Simulation summary

| compound | case | method | remark | infrared intensity (per cell, field normal to the surface) [km/mol] |
|---|---|---|---|---|
| β-Si3N4(10-10) with 4.5 NH2 and 4.5 NH per nm² | band of the rock of NH2 bonded to Si (one mode per cell) at the reacting site after the step N-H* + SiMe3(NMe2) → N-SiMe3* + HNMe2, 1.3 nm² cell | HSE06-D3(BJ) | not checked against measurements; the product may have lower forms | 6.6 |
| clean Mo(110) | band of the umbrella of CH3 bonded to C (the higher in wavenumber of 2 such; 2 modes per cell) at the reacting site after the step Ru(dmbd)(CO)3 → Ru(dmbd)(CO)2* + CO* (dmbd = 2,3-dimethylbutadiene), 1.1 nm² supercell | rev-vdW-DF2 | not checked against measurements; the product may have lower forms | 1.2 |